1. Ag$_2$Au$_2$Bi in C2/m, No. 12: r2SCAN meta-GGA Ag-4d N(E$_F$) per eV per Ag atom 0.040, Au-5d N(E$_F$) per eV per Au atom 0.067, Bi-6s N(E$_F$) per eV per Bi atom 0.027, Bi-6p N(E$_F$) per eV per Bi atom 0.46
2. Y2Ir5P2 in P4/mmm: r2SCAN meta-GGA mean Y Bader volume 12.7 Å3, mean Ir Bader volume 18.6 Å3, mean P Bader volume 13.4 Å3
3. Au2Sn in I4/mmm: r2SCAN meta-GGA shear modulus G 20.5 GPa, Young modulus 57.3 GPa, Poisson ratio 0.40, density 14.1 g/cm³, incompressibility K 88.7 GPa, A^U 1.2
4. KBaInBr6 in P-31c: r2SCAN+rVV10 mean K Bader volume 22.4 Å3, mean Ba Bader volume 29.3 Å3, mean In Bader volume 15.1 Å3, mean Br Bader volume 42.9 Å3
5. Ni$_2$VBO$_6$ in Pnma, No. 62: r2SCAN+U shifted to the HSE06 gap E$_{onset}$ (direct absorption, α = 1/μm) 3.01 eV, calculated absorption edge offset above E$_g$ 0.03 eV, E$_{onset}$ (direct absorption, α = 10/μm) 3.14 eV, α$_{dir}$(589 nm) 0.00 per μm, ideal solar cell efficiency for a 0.5 μm thick absorber with direct absorption only 4.4 %
6. Ba$_4$Sn$_9$Bi$_3$ in P6$_3$/mmc, No. 194: r2SCAN meta-GGA d$_{NN}$(Sn–Sn) 3.00 Å, minimum Sn–Bi interatomic distance 3.41 Å, minimum Ba–Sn interatomic distance 3.60 Å, minimum Ba–Bi interatomic distance 3.70 Å
7. Hf$_2$ZrPd$_4$Sb$_4$ in Pm, No. 6: r2SCAN meta-GGA mean Hf Bader volume 15.3 Å3, mean Zr Bader volume 15.2 Å3, mean Pd Bader volume 19.7 Å3, mean Sb Bader volume 26.1 Å3
8. γ-calcium sulfate in P6$_4$22, No. 181: r2SCAN meta-GGA energy separation between the two highest valence bands 0.13 eV
9. Hf$_2$Ti$_4$Ge$_3$C$_3$ in C2/c, No. 15: r2SCAN meta-GGA D(E$_F$) 0.40 per eV per atom
10. KBH4 in P42/nmc: r2SCAN shifted to the HSE06 gap E$_{onset}$ (direct absorption, α = 1/μm) 7.71 eV, calculated absorption edge offset above E$_g$ 0.30 eV, E$_{onset}$ (direct absorption, α = 10/μm) 7.83 eV, α$_{dir}$(589 nm) 0.00 per μm, ideal solar cell efficiency for a 0.5 μm thick absorber with direct absorption only 0.0 %
11. Ba$_2$LaCu$_2$VO$_8$ in P4/mmm, No. 123: r2SCAN meta-GGA formation energy -2.47 eV/atom
12. S$_4$I$_2$O$_{15}$ in P1, No. 1: r2SCAN+rVV10 bulk modulus B$_0$ 24 GPa
13. Sb$_4$O$_5$Cl$_2$ in P2$_1$/c, No. 14: r2SCAN+rVV10 n(Cl 3p) per atom summed over filled states 5.6, VBM-referenced center of mass of the occupied Cl 3p partial DOS -2.18 eV
14. La4P3 in R-3m: r2SCAN+rVV10 mean ε2 over 800–2500 nm (interband only, no Drude term) 17
15. CsHgHF$_6$ in Cm, No. 8: r2SCAN shifted to the HSE06 gap static refractive index n(0) 1.69, high-frequency dielectric constant 2.87, real refractive index (589 nm) 1.84, long-wavelength Δn 0.393, optical birefringence at 589 nm 0.566, E$_{onset}$ (direct absorption, α = 1/μm) 2.13 eV
16. TaNb$_2$Mn in P4/mmm, No. 123: r2SCAN meta-GGA real part of the dielectric function at 633 nm -6.5, dielectric loss factor ε″ at 633 nm wavelength 22